Calculated properties

Within rev-vdW-DF2, the band of the bend of CH bonded to two C and Ru (mixed with the C-C stretch of CH bonded to two C and Ru; the 2nd highest in wavenumber of 7 such; 2 modes per cell) at the reacting site after the step RuCp2 → Ru(C5H5)* + C5H5* on bare ruthenium (0001) substrate (simulation cell of 1.0 nm²) (remark: such values missed their lab check in r2SCAN+rVV10; the product may have lower forms) is found to have a mean harmonic wavenumber weighted by IR intensity of 1329 1/cm.
Within rev-vdW-DF2, the reaction Rh(acac)(cod)* + O* → Rh(CH3C(O)CHC(CH2)O)(cod)* + OH* on Rh(211) precovered with 7.9 O per nm² (1.78 nm² cell, acac: acetylacetonate, cod: 1,5-cyclooctadiene) (remark: this method missed its lab check on clean surfaces' barriers; the barrier may be too high, as the path starts above the reactants' lowest state; the layer rearranges into a higher form than its reference, and a lower one may exist; the clean surface was searched harder than the layer; it binds differently on the clean surface; the clean surface's cell may differ in width) is found to have a coverage-induced shift of the transition-state energy from its clean-surface value, both relative to the gas phase of 3.45 eV.
the product complex (PC) for Ta(CH3O)4(OH) + H2O → Ta(CH3O)3(OH)2 + CH3OH (protolysis, gas phase) (singlet state) was studied in ωB97X-D3(BJ), where its Ta-O internuclear distance for the bond broken in going from reactants to products equals 2.35 Å, its Ta-O Mayer bond order (bond broken by the reaction) equals 0.33, its H-O internuclear distance for the bond broken in going from reactants to products equals 2.03 Å, its H-O Mayer bond order (bond broken by the reaction) equals 0.04, its r_Ta–O (bond formed during the reaction) equals 2.01 Å and its MBO(Ta–O) for the bond formed during the reaction equals 0.92.
Within r2SCAN+rVV10, one Ne atom in InGaZnO4 (amorphous) (energetically preferred site in one glass model, centered 2.53 Å from the nearest atom of the unperturbed network, closest approach Ne–O at 2.62 Å, guest at rest) (remark: a learned potential made the glass) is found to have an atoms-in-molecules (AIM) charge on neon of -0.04 e, a maximum atomic displacement of the glass of 0.11 Å and a glass deformation energy E_def of 0.03 eV.
An yttrium-on-germanium substitution paired with a silicon-on-germanium substitution (Y_Ge–Si_Ge) in α-quartz germanium dioxide (P3121, No. 152) (charge -1, C1 symmetry, local vibrational mode: the 5th highest of 7, in a phonon gap) was studied in r2SCAN meta-GGA (remark: its lab check passed, but had no case like this; the structure may be metastable in r2SCAN), where its harmonic vibrational frequency shift on substituting ³⁰Si for the defect's ²⁸Si equals -2.1 1/cm.
Within DFT (PBEsol), adsorbed atomic F on the (111) surface of Al (Fm-3m) (unreconstructed, with the B step (close-packed, with a triangular microfacet), on the vicinal (332) surface with terraces 13.1 Å wide, one F per 8.5 Å of step, with F in the terrace's middle, bonded to 2 Al of the terrace) (remark: not checked against measurements) is found to have an energy relative to the most stable terrace site of 0.09 eV.
A C atom (bonded to H and 2 C, and to Zr of the surface; one of 3 alike) of intact adsorbed MgCp2 on clean (-111)-oriented monoclinic ZrO2 surface (surface coverage 0.75 nm⁻²) was studied in r2SCAN ΔSCF on r2SCAN+rVV10 geometries (remark: not checked against measurements; partly dissociated, with a bond stretched by over 18%), where its C 1s binding energy shift relative to C bonded to H, 2 C and Mg in gas-phase MgCp2 equals -1.02 eV, its ground-state (initial-state) contribution to the C 1s CLS relative to C bonded to H, 2 C and Mg in gas-phase MgCp2 equals 0.36 eV and its screening contribution to the C 1s CLS with respect to C bonded to H, 2 C and Mg in MgCp2(g) equals -1.38 eV.
Within TASK, missing O atom near the interface of amorphous La2O3 with amorphous HfO2 (a-HfO2 side, 0.4 Å from interface 2, local coordination 3 Hf + 1 La) (remark: one site in one model; not converged with the cell's size; a lower structure may be missing; the same calculation in HSE06 missed its lab check) is found to have a spacing of the (q/q−1) and (q+1/q) charge transition levels, U_eff = ε(q/q−1) − ε(q+1/q), at q = +1 of -0.44 eV.